DFT results

compound & symmetry & functional & result & experiment \\
\hline
Al$_2$NaKS$_4$ & No. 82 & r2SCAN meta-GGA & high-frequency dielectric constant 3.81 & - \\
NaCa$_4$B$_3$O$_9$ & No. 6 & r2SCAN meta-GGA & high-frequency dielectric constant 2.96; wavenumber of the softest optical phonon 59 cm-1; maximum phonon frequency ω$_{max}$ at Γ (with NAC) 1377 cm-1; polar coupling factor 1/ε(∞) − 1/ε(0) 0.263 & - \\
CaLiN & No. 129 & r2SCAN meta-GGA & high-frequency dielectric constant 5.71; minimum optical phonon frequency at q = 0 187 cm-1; maximum phonon frequency ω$_{max}$ at Γ (with NAC) 596 cm-1; ω$_{min}$ of the polar optical modes 209 cm-1; Δn(0) 0.44 & - \\
CuLiS & No. 63 & r2SCAN meta-GGA & high-frequency dielectric constant 7.37 & - \\
Mg3ZnTe4 & I-42m & r2SCAN meta-GGA & high-frequency dielectric constant 5.55; minimum optical phonon frequency at q = 0 58 cm-1; maximum phonon frequency ω$_{max}$ at Γ (with NAC) 292 cm-1; polar coupling factor 1/ε(∞) − 1/ε(0) 0.0557 & - \\
Ba$_7$B$_{16}$O$_{31}$ & No. 1 & r2SCAN meta-GGA & high-frequency dielectric constant 2.63; minimum optical phonon frequency at q = 0 8 cm-1; maximum phonon frequency ω$_{max}$ at Γ (with NAC) 1580 cm-1 & - \\
Ra2MgF6 & Fm-3m & HSE06 hybrid DFT & high-frequency dielectric constant 2.35; minimum optical phonon frequency at q = 0 -49 cm-1; maximum phonon frequency ω$_{max}$ at Γ (with NAC) 535 cm-1 & - \\
marcasite-type RuAs$_2$ & No. 58 & r2SCAN meta-GGA & high-frequency dielectric constant 19.77; wavenumber of the softest optical phonon 134 cm-1; maximum phonon frequency ω$_{max}$ at Γ (with NAC) 311 cm-1; refractive index for light polarised along the slowest principal axis 4.81; average Born effective charge of Ru -6.01 e & - \\
BiSbTeS$_2$ & No. 160 & r2SCAN meta-GGA & high-frequency dielectric constant 17.14 & - \\
Pb$_2$Cs$_3$F$_7$ & No. 62 & r2SCAN meta-GGA & high-frequency dielectric constant 2.60; minimum optical phonon frequency at q = 0 12 cm-1; maximum phonon frequency ω$_{max}$ at Γ (with NAC) 403 cm-1; mean polar phonon frequency 71 cm-1 & - \\
LiBePO4 & Pna21 & r2SCAN meta-GGA & high-frequency dielectric constant 2.50 & - \\
phenacite (Be$_2$SiO$_4$) & - & r2SCAN meta-GGA & high-frequency dielectric constant 2.74; wavenumber of the softest optical phonon 162 cm-1; maximum phonon frequency ω$_{max}$ at Γ (with NAC) 1122 cm-1; polar coupling factor 1/ε(∞) − 1/ε(0) 0.196 & - \\
Ca$_5$O$_9$ & No. 166 & HSE06 hybrid DFT & high-frequency dielectric constant 2.87; minimum optical phonon frequency at q = 0 -67 cm-1; maximum phonon frequency ω$_{max}$ at Γ (with NAC) 998 cm-1 & - \\
KNbWO6 & P2 & r2SCAN meta-GGA & high-frequency dielectric constant 5.02; wavenumber of the softest optical phonon 22 cm-1; maximum phonon frequency ω$_{max}$ at Γ (with NAC) 971 cm-1; refractive index for light polarised along the slowest principal axis 2.31; maximum principal value of the niobium Born effective charge tensor 9.59 e & - \\
BaCl$_2$O$_8$ & No. 70 & r2SCAN meta-GGA & high-frequency dielectric constant 2.34; wavenumber of the softest optical phonon -60 cm-1; maximum phonon frequency ω$_{max}$ at Γ (with NAC) 1226 cm-1 & - \\
PbRb$_2$F$_6$ & No. 159 & r2SCAN meta-GGA & high-frequency dielectric constant 2.19; minimum optical phonon frequency at q = 0 31 cm-1; maximum phonon frequency ω$_{max}$ at Γ (with NAC) 514 cm-1; mean polar phonon frequency 91 cm-1 & - \\
InGa3Se6 & P1 & r2SCAN meta-GGA & high-frequency dielectric constant 6.94; minimum optical phonon frequency at q = 0 49 cm-1; maximum phonon frequency ω$_{max}$ at Γ (with NAC) 288 cm-1 & - \\
RuAsTe & No. 14 & r2SCAN meta-GGA & high-frequency dielectric constant 21.10; wavenumber of the softest optical phonon 96 cm-1; maximum phonon frequency ω$_{max}$ at Γ (with NAC) 287 cm-1; average Born effective charge of Ru -6.07 e; refractive index for light polarised along the slowest principal axis 4.70 & - \\
monoclinic ZrO$_2$ & No. 14 & r2SCAN meta-GGA & high-frequency dielectric constant 4.88 & ZrO2 (phase not stated): electronic permittivity = 4.8 (from refractive index squared) \\
LiBa2CuP2 & Pnma & r2SCAN meta-GGA & high-frequency dielectric constant 9.09; minimum optical phonon frequency at q = 0 63 cm-1; maximum phonon frequency ω$_{max}$ at Γ (with NAC) 389 cm-1 & - \\
huanzalaite (WMgO$_4$) & - & r2SCAN meta-GGA & high-frequency dielectric constant 4.10; minimum optical phonon frequency at q = 0 98 cm-1; maximum phonon frequency ω$_{max}$ at Γ (with NAC) 924 cm-1 & - \\
Mg$_4$Na$_3$RbF$_{12}$ & No. 204 & r2SCAN meta-GGA & high-frequency dielectric constant 1.97; wavenumber of the softest optical phonon 17 cm-1; maximum phonon frequency ω$_{max}$ at Γ (with NAC) 571 cm-1; vibrational frequency of sodium moving in phase with its own copies 181 cm-1 & - \\
tetragonal LiLaSe2 (lithium lanthanum selenide) & I4_1/amd, no. 141 & r2SCAN meta-GGA & high-frequency dielectric constant 6.03 & - \\
half-Heusler IrTiAs & - & r2SCAN meta-GGA & high-frequency dielectric constant 16.94; wavenumber of the softest optical phonon 200 cm-1; maximum phonon frequency ω$_{max}$ at Γ (with NAC) 289 cm-1; refractive index for light polarised along the slowest principal axis 4.12; average Born effective charge of Ir -5.14 e & - \\
Cs$_2$TeI$_2$Cl$_4$ & No. 12 & r2SCAN meta-GGA & high-frequency dielectric constant 3.89 & - \\
PbO & No. 129 & r2SCAN meta-GGA & high-frequency dielectric constant 5.55; minimum optical phonon frequency at q = 0 83 cm-1; maximum phonon frequency ω$_{max}$ at Γ (with NAC) 488 cm-1 & - \\
SnLa$_2$S$_4$ & No. 9 & r2SCAN meta-GGA & high-frequency dielectric constant 8.43 & - \\
BaBr$_2$Cl$_4$ & No. 139 & r2SCAN meta-GGA & high-frequency dielectric constant 3.57; minimum optical phonon frequency at q = 0 39 cm-1; maximum phonon frequency ω$_{max}$ at Γ (with NAC) 298 cm-1 & - \\
GeSi$_2$O$_6$ & No. 5 & r2SCAN meta-GGA & high-frequency dielectric constant 2.54; wavenumber of the softest optical phonon 128 cm-1; maximum phonon frequency ω$_{max}$ at Γ (with NAC) 1197 cm-1; polar coupling factor 1/ε(∞) − 1/ε(0) 0.190 & - \\
HfBa$_2$Te$_2$Se$_2$ & No. 55 & r2SCAN meta-GGA & high-frequency dielectric constant 7.09 & - \\
NbNaO$_3$ & No. 161 & r2SCAN meta-GGA & high-frequency dielectric constant 4.78; wavenumber of the softest optical phonon 100 cm-1; maximum phonon frequency ω$_{max}$ at Γ (with NAC) 916 cm-1; vibrational frequency of sodium moving in phase with its own copies 188 cm-1 & - \\
GaCsS$_2$-mC16 & No. 15 & r2SCAN meta-GGA & high-frequency dielectric constant 3.67 & - \\